Calculated properties

orthorhombic intermetallic CsKZnPb in #40 by PET-OMat-S (machine-learned potential) (remark: without LO-TO splitting) -> highest optical phonon frequency at Γ 186 cm-1
Ni8Al in I4/mmm by DFT-r2SCAN -> electronic DOS in a window of about ±0.2 eV centered on the Fermi energy 0.937 states/eV per atom, near-E$_F$ spin polarization -61.02 %, max. atomic spin moment m$_s$ 0.543 μB